Computed values

[rev-vdW-DF2//r2SCAN+rVV10] α-cristobalite SiO2(101) with 4.9 single Si-OH groups per nm², reaction O-W(NtBu)2(NMe2)* + O3 → O-W(NtBu)2(NMeCH2-OOOH)* (oxidant's insertion; following O-H* + W(NtBu)2(NMe2)2 → O-W(NtBu)2(NMe2)* + HNMe2; the grafted W is bonded to one O of the surface), 1.63 nm² cell (remark: not checked against measurements; an electron probably moves on adsorption; the surface has already gained unpaired spins): binding energy before reaction (negative if bound) = -0.64 eV